Simulation summary

Q: What does r²SCAN, for the best-conducting or the mean polarisation give for Li5Mg3Pd5Ge5 [R3m, no. 160]?
A: The first plasmon energy Ep (best-conducting or mean polarisation) is 2.76 eV.

Task: estimate the r²SCAN, for the best-conducting or the mean polarisation result for PbPd4Te3 [Imm2].
Answer: first plasmon energy Ep (best-conducting or mean polarisation) 15.82 eV